Computed values

compound & case & method & remark & stable charge with the Fermi level at the VBM of monoclinic HfO2 [e] & stable charge with the Fermi level at the CBM of monoclinic HfO2 [e] \\
\hline
H interstitial (H_i) near the interface, m-HfO$_{2}$(001) on a-SiO$_{2}$ & 0.2 Å deep in the amorphous SiO$_{2}$ measured from interface #2, number of bonds: 1 to O for charge +2 e, 1 to Hf and 1 to Si for charge -1 e & TASK & one site in one model; shallow levels aren't counted & 1 & -1 \\